{"formula": "OH⁻-mediated Si–O bond scission in the SiO2 model cluster SiF3-OSiH3 in water", "case": "4 added explicit waters, c(etchant) = 1 mol/L, along the associative path", "xc": "LC-ωPBE-D3(BJ)/SMD//B3LYP-D4", "remark": "this method missed its lab check", "Gibbs energy of the reactant complex relative to the separated reactants (25 °C) [kJ/mol]": 35.1, "Gibbs energy of the first intermediate relative to the separated reactants (adduct, 25 °C) [kJ/mol]": -79.0, "Gibbs energy of the second transition state relative to the separated reactants (Si-O forms, 25 °C) [kJ/mol]": -44.2, "Gibbs energy of the second intermediate relative to the separated reactants (adduct, 25 °C) [kJ/mol]": -49.3, "Gibbs energy of the third intermediate relative to the separated reactants (adduct, 25 °C) [kJ/mol]": -16.7, "Gibbs energy of the fourth intermediate relative to the separated reactants (adduct, 25 °C) [kJ/mol]": -31.1}
{"formula": "OH⁻-mediated In–N bond scission in the InN model cluster In(OH)F(H2O)-NHIn(OH)2(H2O) in water", "case": "microsolvated by 3 additional H2O, c(etchant) = 1 mol/L, bond hydrolysis", "xc": "PBE0-D3(BJ)/SMD//B3LYP-D4", "remark": "this method missed its lab check; includes the metal's uptake of water; the metal may hold too few waters; forms with a further bridge, which can be much lower, were left out", "Gibbs energy of the reactant complex relative to the separated reactants (25 °C) [kJ/mol]": -40.4, "Gibbs energy of the product complex relative to the separated reactants (25 °C) [kJ/mol]": -52.0}
{"formula": "Sn-O bond breaking by H2O2(aq), without O-O scission, in SnO2 modeled as a SnF3-OSn(OH)3 cluster", "case": "1 M etchant, 3 more waters treated explicitly, bond from the metal to the incoming group forms first", "xc": "ωB97M-V/C-PCM//B3LYP-D4", "remark": "this method missed its lab check; includes the metal's uptake of water; the metal may hold too few waters; forms with a further bridge, which can be much lower, were left out", "Gibbs energy of the reactant complex relative to the separated reactants (25 °C) [kJ/mol]": -153.4, "Gibbs energy of the first transition state relative to the separated reactants (Sn-O forms, 25 °C) [kJ/mol]": -115.0, "Gibbs energy of the first intermediate relative to the separated reactants (with the bond whole and a new group other than water on the metal, 25 °C) [kJ/mol]": -140.1, "Gibbs energy of the second transition state relative to the separated reactants (2 H transfers, 25 °C) [kJ/mol]": -103.8, "Gibbs energy of the second intermediate relative to the separated reactants (with the bond whole and a new group other than water on the metal, 25 °C) [kJ/mol]": -160.4, "Gibbs energy of the third transition state relative to the separated reactants (Sn-O breaks, 25 °C) [kJ/mol]": -103.9}
{"formula": "breaking of the In-O bond by aqueous F⁻ in indium silicate modeled as the cluster In(OH)2(H2O)-OSi(OH)3", "case": "1 M etchant, 3 more waters treated explicitly, bond from the metal to the incoming group forms first", "xc": "LC-ωPBE-D3(BJ)/SMD//B3LYP-D4", "remark": "this method missed its lab check; includes the metal's uptake of water; the metal may hold too few waters; forms with a further bridge, which can be much lower, were left out", "Gibbs energy of the reactant complex relative to the separated reactants (25 °C) [kJ/mol]": -10.9, "Gibbs energy of the first transition state relative to the separated reactants (In-F forms, 25 °C) [kJ/mol]": 1.9, "Gibbs energy of the second transition state relative to the separated reactants (2 H transfers, 25 °C) [kJ/mol]": 1.5, "Gibbs energy of the third transition state relative to the separated reactants (In-O breaks, 25 °C) [kJ/mol]": 5.3}
{"formula": "the aqueous oxidation of the Ge-Si bond of GeH2(SiH3)-SiH3 (a cluster model of SiGe) by HO2⁻", "case": "4 further explicit waters, etchant at 1 mol/L, multistep oxidation", "xc": "PBE0-D3(BJ)/SMD//B3LYP-D4", "remark": "this method missed its lab check", "Gibbs energy of the reactant complex relative to the separated reactants (25 °C) [kJ/mol]": 22.3, "Gibbs energy of the first transition state relative to the separated reactants (Si-O forms, 25 °C) [kJ/mol]": 35.2, "Gibbs energy of the first intermediate relative to the separated reactants (with the bond whole, 25 °C) [kJ/mol]": 25.1, "Gibbs energy of the second transition state relative to the separated reactants (Ge-Si breaks, 25 °C) [kJ/mol]": 50.7, "Gibbs energy of the second intermediate relative to the separated reactants (with the bond broken and nothing in its place, 25 °C) [kJ/mol]": 25.4, "Gibbs energy of the third transition state relative to the separated reactants (Ge-O forms, O-O breaks and H transfer, 25 °C) [kJ/mol]": 50.8}
{"formula": "aqueous-phase Si-N cleavage by HF + H3PO4 in Si(NHSiH3)2(NH2)-NHSiH3 (SiN cluster model)", "case": "with 3 extra water molecules treated explicitly, 1 mol L⁻¹ preassembled etchant, via an associative pathway", "xc": "ωB97M-V/SMD//B3LYP-D4", "remark": "this method missed its lab check", "Gibbs energy of the reactant complex relative to the separated reactants (25 °C) [kJ/mol]": -6.9, "Gibbs energy of the first transition state relative to the separated reactants (Si-F forms and H transfer, 25 °C) [kJ/mol]": 22.0, "Gibbs energy of the first intermediate relative to the separated reactants (adduct, 25 °C) [kJ/mol]": -45.5, "Gibbs energy of the second transition state relative to the separated reactants (H transfer, 25 °C) [kJ/mol]": -42.2, "Gibbs energy of the second intermediate relative to the separated reactants (adduct, 25 °C) [kJ/mol]": -45.5, "Gibbs energy of the third transition state relative to the separated reactants (Si-N breaks, 25 °C) [kJ/mol]": -27.1}
{"formula": "aqueous cleavage of the Ge-N bond of Ge(OH)3-NHGeH3 (a cluster model of germanium oxynitride) by water", "case": "associative reaction in pure water with 3 more waters included explicitly", "xc": "LC-ωPBE-D3(BJ)/SMD//B3LYP-D4", "remark": "this method missed its lab check", "Gibbs energy of the reactant complex relative to the separated reactants (25 °C) [kJ/mol]": 13.5, "Gibbs energy of the first transition state relative to the separated reactants (Ge-O forms and 2 H transfers, 25 °C) [kJ/mol]": 56.8, "Gibbs energy of the intermediate relative to the separated reactants (adduct, 25 °C) [kJ/mol]": 0.4, "Gibbs energy of the second transition state relative to the separated reactants (Ge-N breaks, 25 °C) [kJ/mol]": 18.1, "Gibbs energy of the product complex relative to the separated reactants (25 °C) [kJ/mol]": 9.9}
{"formula": "Sn-O bond breaking by H2O2(aq), without O-O scission, in SnO2 modeled as a Sn(OH)2F-OSn(OH)3 cluster", "case": "1 M etchant, 3 more waters treated explicitly, bond from the metal to the incoming group forms first", "xc": "r2SCAN-D4/SMD//B3LYP-D4", "remark": "this method missed its lab check; includes the metal's uptake of water; the metal may hold too few waters; forms with a further bridge, which can be much lower, were left out", "Gibbs energy of the reactant complex relative to the separated reactants (25 °C) [kJ/mol]": -99.1, "Gibbs energy of the first transition state relative to the separated reactants (Sn-O forms, 25 °C) [kJ/mol]": -84.0, "Gibbs energy of the first intermediate relative to the separated reactants (with the bond whole and a new group other than water on the metal, 25 °C) [kJ/mol]": -113.4, "Gibbs energy of the second transition state relative to the separated reactants (H transfer, 25 °C) [kJ/mol]": -92.1, "Gibbs energy of the second intermediate relative to the separated reactants (with the bond whole and a new group other than water on the metal, 25 °C) [kJ/mol]": -119.2, "Gibbs energy of the third transition state relative to the separated reactants (Sn-O breaks and H transfer, 25 °C) [kJ/mol]": -70.0}
{"formula": "Ge-Ge bond oxidation by aqueous H2SO5 in wet etching of germanium (modeled as a GeH(OH)2-GeH3 cluster)", "case": "3 extra waters included explicitly, relative to the preassociated etchant at 1 M, multistep oxidation path", "xc": "ωB97M-V/SMD//B3LYP-D4", "remark": "this method missed its lab check", "Gibbs energy of the reactant complex relative to the separated reactants (25 °C) [kJ/mol]": 11.3, "Gibbs energy of the first transition state relative to the separated reactants (Ge-O forms, 25 °C) [kJ/mol]": 33.2, "Gibbs energy of the first intermediate relative to the separated reactants (adduct, 25 °C) [kJ/mol]": 23.5, "Gibbs energy of the second transition state relative to the separated reactants (H transfer, 25 °C) [kJ/mol]": 28.9, "Gibbs energy of the second intermediate relative to the separated reactants (adduct, 25 °C) [kJ/mol]": 22.1, "Gibbs energy of the product complex relative to the separated reactants (25 °C) [kJ/mol]": -380.2}
{"formula": "aqueous cleavage of the Si-O bond of SiF-O at a corner of the cube Si8O12, whose other corners bear H (a cluster model of SiO2) by water (helped by H3PO4)", "case": "3 added explicit waters, c(etchant) = 1 mol/L, along the associative path", "xc": "ωB97M-V/SMD//B3LYP-D4", "remark": "this method missed its lab check", "Gibbs energy of the reactant complex relative to the separated reactants (25 °C) [kJ/mol]": 22.2, "Gibbs energy of the first transition state relative to the separated reactants (Si-O forms and H transfer, 25 °C) [kJ/mol]": 75.1, "Gibbs energy of the intermediate relative to the separated reactants (adduct, 25 °C) [kJ/mol]": 68.3, "Gibbs energy of the second transition state relative to the separated reactants (Si-O breaks and 2 H transfers, 25 °C) [kJ/mol]": 76.7, "Gibbs energy of the product complex relative to the separated reactants (25 °C) [kJ/mol]": 24.3}
{"formula": "the aqueous cleavage of the Si-Si bond of Si(SiH3)2(OH)-SiH3 (a cluster model of silicon) by OH⁻", "case": "no further explicit waters, etchant at 1 mol/L, associative path", "xc": "ωB97M-V/SMD//B3LYP-D4", "remark": "this method missed its lab check; with so few waters the separated reactants lie too high, so the etchant seems too reactive", "Gibbs energy of the reactant complex relative to the separated reactants (25 °C) [kJ/mol]": -53.3, "Gibbs energy of the first transition state relative to the separated reactants (Si-O forms and H transfer, 25 °C) [kJ/mol]": 4.8, "Gibbs energy of the first intermediate relative to the separated reactants (adduct, 25 °C) [kJ/mol]": -42.6, "Gibbs energy of the second transition state relative to the separated reactants (Si-Si breaks, 25 °C) [kJ/mol]": -30.0, "Gibbs energy of the second intermediate relative to the separated reactants (with the bond broken and a new group on the center, 25 °C) [kJ/mol]": -51.5, "Gibbs energy of the third transition state relative to the separated reactants (H transfer, 25 °C) [kJ/mol]": -43.6}
{"formula": "cleavage by aqueous H3PO4 of the Hf–N bond in a Hf(OH)3-NHHf(OH)3 cluster modeling the oxidized surface of hafnium nitride", "case": "1 M etchant, 3 more waters treated explicitly, bond from the metal to the incoming group forms first", "xc": "ωB97M-V/C-PCM//B3LYP-D4", "remark": "this method missed its lab check; includes the metal's uptake of water; the metal may hold too few waters; forms with a further bridge, which can be much lower, were left out", "Gibbs energy of the reactant complex relative to the separated reactants (25 °C) [kJ/mol]": -201.6, "Gibbs energy of the first transition state relative to the separated reactants (Hf-O forms, 25 °C) [kJ/mol]": -181.3, "Gibbs energy of the first intermediate relative to the separated reactants (with the bond whole and a new group other than water on the metal, 25 °C) [kJ/mol]": -244.2, "Gibbs energy of the second transition state relative to the separated reactants (Hf-O forms, 25 °C) [kJ/mol]": -211.7, "Gibbs energy of the second intermediate relative to the separated reactants (with the bond whole and a new group other than water on the metal, 25 °C) [kJ/mol]": -268.8}
{"formula": "the aqueous cleavage of the Si-O bond of SiH(GeH3)2-OH (a cluster model of SiGe) by water (helped by H3PO4)", "case": "3 further explicit waters, etchant at 1 mol/L, associative path", "xc": "r2SCAN-D4/SMD//B3LYP-D4", "remark": "this method missed its lab check", "Gibbs energy of the reactant complex relative to the separated reactants (25 °C) [kJ/mol]": 13.8, "Gibbs energy of the first transition state relative to the separated reactants (Si-O forms and 2 H transfers, 25 °C) [kJ/mol]": 64.2, "Gibbs energy of the intermediate relative to the separated reactants (adduct, 25 °C) [kJ/mol]": 70.0, "Gibbs energy of the product complex relative to the separated reactants (25 °C) [kJ/mol]": 18.8}
{"formula": "aqueous cleavage of the Si-O bond of Si(OH)2-O in the ring Si(OH)2O(SiH2O)3 (a cluster model of SiO2) by HF with HCl", "case": "with 3 extra water molecules treated explicitly, 1 mol L⁻¹ preassembled etchant, via an associative pathway", "xc": "ωB97M-V/SMD//B3LYP-D4", "remark": "this method missed its lab check", "Gibbs energy of the reactant complex relative to the separated reactants (25 °C) [kJ/mol]": 21.5, "Gibbs energy of the first transition state relative to the separated reactants (Si-F forms and 3 H transfers, 25 °C) [kJ/mol]": 51.7, "Gibbs energy of the first intermediate relative to the separated reactants (adduct, 25 °C) [kJ/mol]": 15.0, "Gibbs energy of the second transition state relative to the separated reactants (H transfer, 25 °C) [kJ/mol]": 53.7, "Gibbs energy of the second intermediate relative to the separated reactants (adduct, 25 °C) [kJ/mol]": 43.7, "Gibbs energy of the third intermediate relative to the separated reactants (adduct, 25 °C) [kJ/mol]": 40.1}
{"formula": "the aqueous cleavage of the Ta-O bond of TaO(OH)2-OTaO(OH)2 (a cluster model of Ta2O5) by water", "case": "4 further explicit waters, in pure water, hydrolysis", "xc": "ωB97M-V/SMD//B3LYP-D4", "remark": "this method missed its lab check; includes the metal's uptake of water; the metal may hold too few waters; forms with a further bridge, which can be much lower, were left out", "Gibbs energy of the reactant complex relative to the separated reactants (25 °C) [kJ/mol]": -104.7, "Gibbs energy of the transition state relative to the separated reactants (Ta-O breaks, 25 °C) [kJ/mol]": -38.9, "Gibbs energy of the product complex relative to the separated reactants (25 °C) [kJ/mol]": -67.7}
{"formula": "Si-Br cleavage reaction between the HF2⁻ anion and halogen-etched silicon in aqueous media (cluster model: Si(SiH3)3-Br)", "case": "1 additional explicit water molecule(s), etchant 1 mol/L, associative pathway", "xc": "ωB97M-V/C-PCM//B3LYP-D4", "remark": "this method missed its lab check; with so few waters the separated reactants lie too high, so the etchant seems too reactive", "Gibbs energy of the reactant complex relative to the separated reactants (25 °C) [kJ/mol]": 25.8, "Gibbs energy of the intermediate relative to the separated reactants (adduct, 25 °C) [kJ/mol]": -20.9, "Gibbs energy of the product complex relative to the separated reactants (25 °C) [kJ/mol]": -42.1}
{"formula": "OH⁻-mediated Ge–Si bond scission in the SiGe model cluster GeH2F-SiH3 in water", "case": "3 added explicit waters, c(etchant) = 1 mol/L, along the associative path", "xc": "LC-ωPBE-D3(BJ)/SMD//B3LYP-D4", "remark": "this method missed its lab check", "Gibbs energy of the reactant complex relative to the separated reactants (25 °C) [kJ/mol]": 33.9, "Gibbs energy of the first intermediate relative to the separated reactants (adduct, 25 °C) [kJ/mol]": -4.6, "Gibbs energy of the second intermediate relative to the separated reactants (with the bond broken and a new group on the center, 25 °C) [kJ/mol]": 91.0, "Gibbs energy of the third intermediate relative to the separated reactants (with the bond broken and a new group on the center, 25 °C) [kJ/mol]": 96.1, "Gibbs energy of the fourth transition state relative to the separated reactants (H transfer, 25 °C) [kJ/mol]": 96.8, "Gibbs energy of the product complex relative to the separated reactants (25 °C) [kJ/mol]": -18.8}
{"formula": "the aqueous oxidation of the Si-Ge bond of SiH(GeH3)2-GeH3 (a cluster model of SiGe) by H2O2 with NH3", "case": "3 further explicit waters, etchant at 1 mol/L, its parts already together, multistep oxidation", "xc": "ωB97M-V/C-PCM//B3LYP-D4", "remark": "this method missed its lab check", "Gibbs energy of the reactant complex relative to the separated reactants (25 °C) [kJ/mol]": 39.5, "Gibbs energy of the first transition state relative to the separated reactants (Si-O forms, 25 °C) [kJ/mol]": 66.8, "Gibbs energy of the intermediate relative to the separated reactants (adduct, 25 °C) [kJ/mol]": 56.8, "Gibbs energy of the second transition state relative to the separated reactants (Ge-O forms, Si-Ge breaks and O-O breaks, 25 °C) [kJ/mol]": 83.0, "Gibbs energy of the product complex relative to the separated reactants (25 °C) [kJ/mol]": -374.6}
{"formula": "the aqueous cleavage of the Al-N bond of AlCl2(H2O)-NHAl(OH)2(H2O) (a cluster model of AlN) by H3PO4", "case": "3 further explicit waters, etchant at 1 mol/L, a path on which the metal first binds the new group", "xc": "PBE0-D3(BJ)/SMD//B3LYP-D4", "remark": "this method missed its lab check; includes the metal's uptake of water; the metal may hold too few waters; forms with a further bridge, which can be much lower, were left out", "Gibbs energy of the reactant complex relative to the separated reactants (25 °C) [kJ/mol]": -27.6, "Gibbs energy of the first transition state relative to the separated reactants (Al-O forms, 25 °C) [kJ/mol]": -0.9, "Gibbs energy of the intermediate relative to the separated reactants (with the bond whole and a new group other than water on the metal, 25 °C) [kJ/mol]": -43.9, "Gibbs energy of the second transition state relative to the separated reactants (Al-N breaks, 25 °C) [kJ/mol]": 12.5, "Gibbs energy of the product complex relative to the separated reactants (25 °C) [kJ/mol]": -105.7}
{"formula": "aqueous-phase scission of the scandium–oxygen bond in ScCl2(H2O)-OSc(OH)2(H2O) (a molecular model for Sc2O3) by HF", "case": "1 M etchant, 3 more waters treated explicitly, bond from the metal to the incoming group forms first", "xc": "ωB97M-V/C-PCM//B3LYP-D4", "remark": "this method missed its lab check; includes the metal's uptake of water; the metal may hold too few waters; forms with a further bridge, which can be much lower, were left out", "Gibbs energy of the reactant complex relative to the separated reactants (25 °C) [kJ/mol]": -128.8, "Gibbs energy of the first transition state relative to the separated reactants (Sc-F forms, 25 °C) [kJ/mol]": -110.6, "Gibbs energy of the intermediate relative to the separated reactants (with the bond whole and a new group other than water on the metal, 25 °C) [kJ/mol]": -196.3, "Gibbs energy of the second transition state relative to the separated reactants (Sc-O breaks, 25 °C) [kJ/mol]": -132.0, "Gibbs energy of the product complex relative to the separated reactants (25 °C) [kJ/mol]": -151.4}
{"formula": "Ge–Si bond oxidation in GeH2(SiH3)-SiH3 (SiGe cluster model) by aqueous H2O2", "case": "with 4 extra water molecules treated explicitly, 1 mol L⁻¹ etchant, oxidation via a multistep mechanism", "xc": "ωB97M-V/C-PCM//B3LYP-D4", "remark": "this method missed its lab check", "Gibbs energy of the reactant complex relative to the separated reactants (25 °C) [kJ/mol]": 37.2, "Gibbs energy of the intermediate relative to the separated reactants (with the bond whole, 25 °C) [kJ/mol]": 110.5, "Gibbs energy of the second transition state relative to the separated reactants (Ge-O forms, Ge-Si breaks, O-O breaks and H transfer, 25 °C) [kJ/mol]": 130.9, "Gibbs energy of the product complex relative to the separated reactants (25 °C) [kJ/mol]": -390.3}
{"formula": "the aqueous cleavage of the Ge-Ge bond of Ge(OGeH3)(GeH3)2-GeH3 (a cluster model of germanium under its native oxide) by water", "case": "3 further explicit waters, in pure water, associative path", "xc": "PBE0-D3(BJ)/SMD//B3LYP-D4", "remark": "this method missed its lab check", "Gibbs energy of the reactant complex relative to the separated reactants (25 °C) [kJ/mol]": 7.0, "Gibbs energy of the first intermediate relative to the separated reactants (adduct, 25 °C) [kJ/mol]": 127.1, "Gibbs energy of the second transition state relative to the separated reactants (Ge-Ge breaks, 25 °C) [kJ/mol]": 139.0, "Gibbs energy of the second intermediate relative to the separated reactants (with the bond broken and a new group on the center, 25 °C) [kJ/mol]": 130.6, "Gibbs energy of the product complex relative to the separated reactants (25 °C) [kJ/mol]": 26.0}
{"formula": "the aqueous cleavage of the Sc-N bond of ScF2(H2O)-NHSc(OH)2(H2O) (a cluster model of ScN) by F⁻", "case": "3 further explicit waters, etchant at 1 mol/L, a path on which the metal first binds the new group", "xc": "ωB97M-V/C-PCM//B3LYP-D4", "remark": "this method missed its lab check; includes the metal's uptake of water; the metal may hold too few waters; forms with a further bridge, which can be much lower, were left out", "Gibbs energy of the reactant complex relative to the separated reactants (25 °C) [kJ/mol]": -105.8, "Gibbs energy of the first transition state relative to the separated reactants (Sc-F forms, 25 °C) [kJ/mol]": -70.2, "Gibbs energy of the intermediate relative to the separated reactants (with the bond whole and a new group other than water on the metal, 25 °C) [kJ/mol]": -131.3, "Gibbs energy of the second transition state relative to the separated reactants (Sc-N breaks and H transfer, 25 °C) [kJ/mol]": -79.5, "Gibbs energy of the product complex relative to the separated reactants (25 °C) [kJ/mol]": -199.8}
{"formula": "H3O⁺-assisted cleavage of the Sc–O bond by HF in water for the ScCl2(H2O)-OSc(OH)2(H2O) cluster model of Sc2O3", "case": "1 M pre-complexed etchant, +3 explicit H2O, new metal-ligand bond forms first", "xc": "ωB97M-V/SMD//B3LYP-D4", "remark": "this method missed its lab check; includes the metal's uptake of water; the metal may hold too few waters; forms with a further bridge, which can be much lower, were left out", "Gibbs energy of the reactant complex relative to the separated reactants (25 °C) [kJ/mol]": -181.4, "Gibbs energy of the first transition state relative to the separated reactants (Sc-F forms, 25 °C) [kJ/mol]": -155.3, "Gibbs energy of the intermediate relative to the separated reactants (with the bond whole and a new group other than water on the metal, 25 °C) [kJ/mol]": -207.5, "Gibbs energy of the second transition state relative to the separated reactants (Sc-O breaks, 25 °C) [kJ/mol]": -163.1, "Gibbs energy of the product complex relative to the separated reactants (25 °C) [kJ/mol]": -198.0}
{"formula": "hydrolysis of the Ge–O bond in the GeO2 cluster model Ge(OH)3-OGe(OH)3 by H2O in aqueous solution", "case": "no additional explicit H2O molecules, 1 mol/L etchant, direct route without an adduct", "xc": "LC-ωPBE-D3(BJ)/SMD//B3LYP-D4", "remark": "this method missed its lab check", "Gibbs energy of the reactant complex relative to the separated reactants (25 °C) [kJ/mol]": 9.3, "Gibbs energy of the transition state relative to the separated reactants (Ge-O forms, Ge-O breaks and H transfer, 25 °C) [kJ/mol]": 108.0, "Gibbs energy of the product complex relative to the separated reactants (25 °C) [kJ/mol]": 17.5}
{"formula": "the aqueous oxidation of the Si-C bond of Si(OH)2F-CH2SiH3 (a cluster model of SiC or SiCO) by peracetic acid", "case": "3 further explicit waters, etchant at 1 mol/L, multistep oxidation", "xc": "LC-ωPBE-D3(BJ)/SMD//B3LYP-D4", "remark": "this method missed its lab check", "Gibbs energy of the reactant complex relative to the separated reactants (25 °C) [kJ/mol]": 17.4, "Gibbs energy of the intermediate relative to the separated reactants (adduct, 25 °C) [kJ/mol]": 66.6, "Gibbs energy of the second transition state relative to the separated reactants (C-O forms, Si-C breaks, O-O breaks and H transfer, 25 °C) [kJ/mol]": 175.4, "Gibbs energy of the product complex relative to the separated reactants (25 °C) [kJ/mol]": -294.3}
{"formula": "aqueous-phase scission of the silicon–oxygen bond in SiF3-OSiH3 (a molecular model for SiO2) by H3PO4", "case": "no further explicit waters, etchant at 1 mol/L, associative path", "xc": "PBE0-D3(BJ)/SMD//B3LYP-D4", "remark": "this method missed its lab check", "Gibbs energy of the reactant complex relative to the separated reactants (25 °C) [kJ/mol]": 24.6, "Gibbs energy of the first transition state relative to the separated reactants (Si-O forms, 25 °C) [kJ/mol]": 30.8, "Gibbs energy of the first intermediate relative to the separated reactants (adduct, 25 °C) [kJ/mol]": 23.0, "Gibbs energy of the second intermediate relative to the separated reactants (adduct, 25 °C) [kJ/mol]": 44.7, "Gibbs energy of the third transition state relative to the separated reactants (Si-O breaks, 25 °C) [kJ/mol]": 57.3, "Gibbs energy of the product complex relative to the separated reactants (25 °C) [kJ/mol]": 38.3}
{"formula": "aqueous HF2⁻ attack on the In-O bond joining In(OH)2(H2O) and OZn(OH)(H2O)2 in a cluster model of an In/Ga/Zn/Sn oxide like IGZO or ITO", "case": "1 M etchant, 3 more waters treated explicitly, bond from the metal to the incoming group forms first", "xc": "PBE0-D3(BJ)/SMD//B3LYP-D4", "remark": "this method missed its lab check; includes the metal's uptake of water; the metal may hold too few waters; forms with a further bridge, which can be much lower, were left out", "Gibbs energy of the reactant complex relative to the separated reactants (25 °C) [kJ/mol]": -12.4, "Gibbs energy of the third transition state relative to the separated reactants (2 H transfers, 25 °C) [kJ/mol]": -16.9}
{"formula": "aqueous-phase Si-N cleavage by HF + HCl in SiH(OH)2-NHSiH3 (SiN cluster model)", "case": "with 3 extra water molecules treated explicitly, 1 mol L⁻¹ preassembled etchant, via an associative pathway", "xc": "LC-ωPBE-D3(BJ)/SMD//B3LYP-D4", "remark": "this method missed its lab check", "Gibbs energy of the reactant complex relative to the separated reactants (25 °C) [kJ/mol]": 7.1, "Gibbs energy of the first transition state relative to the separated reactants (Si-F forms and H transfer, 25 °C) [kJ/mol]": 27.0, "Gibbs energy of the intermediate relative to the separated reactants (adduct, 25 °C) [kJ/mol]": -25.3, "Gibbs energy of the second transition state relative to the separated reactants (Si-N breaks, 25 °C) [kJ/mol]": -13.9, "Gibbs energy of the product complex relative to the separated reactants (25 °C) [kJ/mol]": -71.4}
{"formula": "the aqueous cleavage of the Si-N bond of SiF3-N(CH3)2 (a cluster model of SiCN) by OH⁻", "case": "3 further explicit waters, etchant at 1 mol/L, associative path", "xc": "ωB97M-V/SMD//B3LYP-D4", "remark": "this method missed its lab check", "Gibbs energy of the reactant complex relative to the separated reactants (25 °C) [kJ/mol]": 35.4, "Gibbs energy of the first transition state relative to the separated reactants (Si-O forms and H transfer, 25 °C) [kJ/mol]": 42.6, "Gibbs energy of the first intermediate relative to the separated reactants (adduct, 25 °C) [kJ/mol]": -54.2, "Gibbs energy of the second transition state relative to the separated reactants (H transfer, 25 °C) [kJ/mol]": -40.1, "Gibbs energy of the second intermediate relative to the separated reactants (adduct, 25 °C) [kJ/mol]": -56.9, "Gibbs energy of the third transition state relative to the separated reactants (2 H transfers, 25 °C) [kJ/mol]": -51.1}
{"formula": "the aqueous cleavage of the Ge-O bond of Ge(OH)3-OSiH3 (a cluster model of SiGe's oxide) by F⁻", "case": "2 further explicit waters, etchant at 1 mol/L, associative path", "xc": "PBE0-D3(BJ)/SMD//B3LYP-D4", "remark": "this method missed its lab check", "Gibbs energy of the reactant complex relative to the separated reactants (25 °C) [kJ/mol]": -1.6, "Gibbs energy of the first transition state relative to the separated reactants (Ge-F forms, 25 °C) [kJ/mol]": 12.3, "Gibbs energy of the intermediate relative to the separated reactants (adduct, 25 °C) [kJ/mol]": -5.3, "Gibbs energy of the second transition state relative to the separated reactants (Ge-O breaks, 25 °C) [kJ/mol]": 41.7, "Gibbs energy of the product complex relative to the separated reactants (25 °C) [kJ/mol]": 6.0}
{"formula": "water-induced Si–Si bond scission in the Si(SiH3)(OH)2-SiH3 cluster model of silicon in aqueous solution", "case": "direct mechanism in pure water, no adduct, 4 extra explicit H2O", "xc": "ωB97M-V/C-PCM//B3LYP-D4", "remark": "this method missed its lab check", "Gibbs energy of the reactant complex relative to the separated reactants (25 °C) [kJ/mol]": 14.5, "Gibbs energy of the first transition state relative to the separated reactants (Si-O forms, Si-Si breaks and H transfer, 25 °C) [kJ/mol]": 95.1, "Gibbs energy of the intermediate relative to the separated reactants (with the bond broken and a new group on the center, 25 °C) [kJ/mol]": 78.4, "Gibbs energy of the product complex relative to the separated reactants (25 °C) [kJ/mol]": -94.9}